Computed values

When a Li_i center in O3SeSr (space group P21/m, monoclinic) is calculated with r²SCAN with HSE06 band edges (remark: further charges may be stable), the (+1/0) donor level above the valence band is 3.96 eV and the (+1/0) donor level below the conduction band is 1.19 eV.
When an As_Te center in Ba2Ge2Te5 (space group Pna21, orthorhombic) (4a site at x = 0.06, y = 0.68, z = 0.95, growth conditions giving the lowest defect formation energy) is calculated with r²SCAN+rVV10 with HSE06 band edges, the E_f(q = +1, EF = E_VBM) is 1.20 eV, the E_f(q = 0, EF = E_VBM) is 0.85 eV and the E_f(q = -1, EF = E_VBM) is 1.26 eV.
When the (10-10) surface of LiTaO2 (space group P63/mmc) (ending in Ta (out of TaO2) over 2 O (out of TaO2) and 2 Li, from the bulk band edges) is calculated with r²SCAN, the IP is 4.0 eV.
We ran r²SCAN on the Te_As–O_As pair in zincblende AlAs (space group F-43m, cubic) and found that its E_bind (positive = bound) for O_As^+1 + Te_As^+1 → (O_As-Te_As)^+2 is -0.18 eV.
When a random alloy of Pb0.857Cd0.143Te (space group Fm-3m) is calculated with r²SCAN+rVV10, the volume is 33 A^3/atom.
We ran r²SCAN+rVV10 with HSE06 band edges on a S_Hg center in Hg3Rb2S4 (space group Ibam, orthorhombic) (Wyckoff position 8g (0, 0.34, 0.25)) (remark: further charges may be stable; From another starting structure this defect rearranged the whole cell, so a lower form exists, its energies are upper limits, and its levels may be wrong) and found that its (+2/+1) double donor level above the valence band is 0.68 eV, its (+2/+1) double donor level below the conduction band is 2.05 eV, its (+1/0) donor level above the valence band is 1.06 eV and its (+1/0) donor level below the conduction band is 1.67 eV.
We ran r²SCAN on the hexagonal BaFeO3 (10-11) surface (Ba2O5 termination above O) and found that its WF is 4.3 eV.
We ran r²SCAN with HSE06 band edges on Cr on Mg's site in BaMgO2 (space group Cmcm) (in the growth that favours it most) and found that its E_f(q = +4, EF = E_VBM) is -5.88 eV, its E_f(q = +3, EF = E_VBM) is -5.74 eV, its E_f(q = +2, EF = E_VBM) is -4.96 eV, its E_f(q = +1, EF = E_VBM) is -2.33 eV, its E_f(q = 0, EF = E_VBM) is 1.21 eV and its E_f(q = -1, EF = E_VBM) is 5.21 eV.